Calculated properties

According to r²SCAN, La3Sb3V2O14 (space group P1, #1) has a net magnetic moment μ of 0.00 μB per atom.
At the GGA-PBE level, Ba2CuS3 (space group P-6) (at 1.5 GPa) shows a net magnetic moment μ of 0.16 μB per atom.
According to r²SCAN, RbK2VF7 (space group P4/mbm, #127) has a net magnetic moment μ of 0.09 μB per atom.
According to PW91, NiCu2 (space group Fm-3m, #225) (at the lattice parameters of NiPt2) has a net magnetic moment μ of 0.00 μB per atom.